Simulation summary

r²SCAN+rVV10 gives C6H5BrN2 [P2_1/c] an E above hull of 300 meV atom⁻¹, an E_coh of 4.93 eV per atom and a crystal density of 1.87 g/cm3.